When the reaction Zn(C2H5)2(g) + NH2* → NH(ZnC2H5)* + C2H6(g) (exchange with a surface group; the two bonds swap partners) at a surface Ga atom on H/GaN(0001), with the reaction site excluded from the H coverage (fractional H surface coverage 0.75, Ga-H at a neighbouring site, slab supercell with 1.05 nm² surface area per side) is calculated with ωB97M-V//r2SCAN+rVV10 (remark: not checked against measurements; a barrierless path may exist; a higher saddle may lie on the way; the saddle covers only a later part of the step; the saddle covers only part of the step; the surface rearranged as it relaxed), the reverse barrier (from the adsorbed products) is 0.58 eV.
When a regular In-O bond near the interface of Al2O3 on cation-terminated In0.5Ga0.5As(001) (0.5 Å into the amorphous Al2O3 from interface 1, the upper cation-terminated (001) face of In0.5Ga0.5As against Al2O3, total charge 0, reaction: In-O + H2O → In-OH + H-O) is calculated with r2SCAN+rVV10 (remark: one path at one site in one model; the products have a lower arrangement; not checked against measurements), the reverse barrier is 0.65 eV and the reaction energy (final less initial state) is -0.18 eV.
When a Si₂Ge-back-bonded Ge dangling bond near the interface of SiO2 with strain-free Si0.75Ge0.25(001) (1.4 Å into the Si0.75Ge0.25 from interface 1, total charge +1, reaction: Ge-H + H in a bond of the channel → bare Ge + H2) is calculated with HSE06 hybrid DFT (remark: one path at one site in one model; this method missed its lab check), the reverse barrier is 0.82 eV.
When the reaction H2O(g) → OH* + H* (dissociative adsorption) at two neighbouring top atoms (bare C and bare C) on diamond (111) face with all other surface sites capped by H atoms (0.88 nm² surface cell) is calculated with RPBE//r2SCAN+rVV10 (remark: r2SCAN+rVV10 missed its lab check on barriers; a spin crossing wasn't calculated), the reverse barrier is 3.01 eV.